Simulation summary

DFT (r2SCAN) gives a Ga atom (bonded to 4 O; 3.61 Å from the defect) at an O vacancy (charge +2; the missing O was bonded to 3 In and 1 Ga; nearest metals Ga at 2.1 Å, In at 2.3 Å, In at 2.6 Å, In at 2.6 Å and Ga at 3.3 Å) in amorphous InGaZnO₄ with a low mass density of 5.53 g cm⁻³ (remark: not checked against measurements; a learned potential made the glass; includes a lasting rearrangement of the glass; without the cell's charged background, about 0.2 eV higher per unit of positive charge; with the core hole its sign may differ) an initial-state Ga 1s binding-energy shift (relative to its element's mean in the defect-free film) of 0.37 eV and an initial-state Ga 1s binding-energy shift (relative to the same atom without the defect) of 0.70 eV.